First-principles data

Crystal & Space group & Theory & Result \\
\hline
HfZr$_{2}$Ru$_{3}$ & P4/mmm & r²SCAN & reflectance dip wavelength 440 nm; R$_{min}$ at the reflectivity dip 48 % \\
Tl₂WBr₈ & C2/m & HSE06 & computed smallest direct gap 0.34 eV; computed energy gap including spin-orbit interaction 0.24 eV; computed min. direct gap (incl. SOC) 0.25 eV \\
Nb$_{4}$InC$_{2}$As & P-6m2 & r²SCAN & (ρλ)_max (worst transport axis) 36.2 ×10⁻¹⁶ Ω m² \\
KTlW2O8 & C2/c & r²SCAN & 5d orbital population per W atom (occupied states) 3.1; DOS-weighted average of E − E$_{VBM}$ over occupied W 5d states -3.89 eV; 2p orbital population per O atom (occupied states) 4.9; DOS-weighted average of E − E$_{VBM}$ over occupied O 2p states -2.22 eV \\